{"formula": "Re2B3", "sg": "R-3m", "xc": "GGA-PBE", "E_form [eV per atom]": -0.26}
{"formula": "Co2NiPtN", "sg": "P4/mmm", "xc": "GGA-PBE", "E_form [eV per atom]": 0.01}